Computed values

| Formula | Method | Remark | Result |
|---|---|---|---|
| single W adatom on Mo(110) with 0.25 ML Cu substituted into the top layer | r2SCAN+rVV10 | the added element's arrangement is assumed | distance to the nearest Mo atom (at its lowest site) 2.40 Å; height above the clean surface's outermost atom (at its lowest site) 1.52 Å; Bader charge (at its lowest site) -0.12 e; magnitude of its Hirshfeld spin moment (at its lowest site) 0.00 μB |
| single W adatom on one layer of pseudomorphic Mo on Ta(110) | r2SCAN+rVV10 | the added element's arrangement is assumed | distance to the nearest Mo atom (at the easiest hop's saddle) 2.33 Å; height above the clean surface's outermost atom (at the easiest hop's saddle) 1.76 Å; Bader charge (at the easiest hop's saddle) -0.22 e; magnitude of its Hirshfeld spin moment (at the easiest hop's saddle) 0.00 μB |